DFT results

| Compound | Space group | Case | Functional | Remark | Result |
|---|---|---|---|---|---|
| Si3C2Ge | I-4m2 | -1.5% biaxial strain in the (001) plane | GGA-PBEsol | - | cell length a 3.204 angstrom; lattice constant c 15.00 angstrom; D_calc 3.902 g/cm3; mean nearest-neighbor separation 1.972 angstrom; d_min(Si–first shell) 1.899 angstrom; longest Si bond length in the first coordination shell 1.916 angstrom |
| KCuF2 | P4/mmm | - | PBE+D3(BJ) | - | E_f -1.61 eV per atom |
| Be3CoO4 | I-42m | - | HSE | - | computed band-gap energy 4.20 eV |
| Cd3ZnSe2Te2 | P3m1 | -4.5% uniaxial strain parallel to [0001] | SevenNet-0 (machine-learned potential) | - | energy difference ΔE with respect to the unstrained lattice 8.407 meV/atom; uniaxial stress (+ tensile, − compressive) -1.755 GPa |
| Al6WO12 | R-3 | - | DFT-LDA | doubtful: it includes the strain energy of another functional's geometry | E_f -3.10 eV per atom |
| Na2Pd3Ni3Ge4 | P6/mmm | +1% uniaxial strain parallel to [0001] | GGA-PBE | - | density of states N(E) averaged over approximately EF ± 0.4 eV 0.400 states/eV per atom; energy difference ΔE with respect to the unstrained lattice 0.893 meV/atom; uniaxial stress (+ tensile, − compressive) 1.518 GPa |
| Ba2LaTaO6 | R-3 | +3% isotropic strain within the (0001) plane | PET-OMAD-S (machine-learned potential) | without LO-TO splitting | highest Γ-point phonon frequency 709 cm-1 |
| NbWMoSi6 | Fmm2 | -2.4% biaxial strain in the (001) plane | r²SCAN | - | longest Nb bond length in the first coordination shell 2.646 angstrom; strain perpendicular to the (001) plane 0.722 % |
| BeCe2As2Te | P-6m2 | - | GGA-PBEsol | - | cell volume per atom 30.8 Å³/atom |
| NaNCO | R3m | - | GGA-PBEsol | without LO-TO splitting | highest Γ-point phonon frequency 2268 cm-1 |
| HfVMnOs | F-43m | - | PBE+rVV10L | doubtful | density of states N(E) averaged over approximately EF ± 0.2 eV 0.267 states/eV per atom |
| ZrTiGeSi3 | C2 | +1% isotropic strain within the (001) plane | SevenNet-0 (machine-learned potential) | - | cell volume per atom 16.1 Å³/atom |
| zinc(II) chloride (ZnCl2) | - | atomically thin sheet, using the NiCl2 cell parameters | HSEsol | - | computed lowest direct band-gap energy E_dir 6.277 eV |
| InB2AlN4 | P3m1 | - | PBE0@PBE | - | computed lowest direct band-gap energy E_dir 2.525 eV |
| In3GaSe3S | - | atomically thin sheet, biaxially strained in plane by +0.75% | r²SCAN | doubtful | ionisation energy 6.19 eV |
| metallic silver (Ag) | R-3m | +3% uniaxial strain parallel to [1-100] | SCC-DFTB (tight binding) | - | density of states N(E) averaged over approximately EF ± 0.2 eV 0.347 states/eV per atom; avg. Fermi velocity vF 11.12 10⁵ m/s; energy difference ΔE with respect to the unstrained lattice 2.869 meV/atom; uniaxial stress (+ tensile, − compressive) 1.281 GPa |